Calculated properties

compound  system  theory  result
the gas-phase oxidative addition Rh(hfac)(CO)2 + CH4 → RhH(hfac)(CH3)(CO)2  hfac: hexafluoroacetylacetonate  ωB97X-D3(BJ)  r_C–H (broken bond, product geometry) 2.47 Å; MBO(C···H) for the cleaved bond in the product 0.04; length of the newly formed Rh–C bond in the product 2.06 Å; MBO(Rh–C) for the new bond in the product 0.94; length of the newly formed Rh–H bond in the product 1.53 Å; MBO(Rh–H) for the new bond in the product 0.90
gas-phase abstraction TS connecting the reactants Si(OCH3)4 + CH3 to the products Si(OCH2)(OCH3)3 + CH4  S = 1/2 pathway  ωB97X-D3(BJ)  d(C–H) of the breaking bond 1.31 Å; MBO(C–H) for the breaking bond 0.57; incipient C–H bond distance 1.40 Å; Mayer bond order (MBO) of the C–H bond being formed 0.50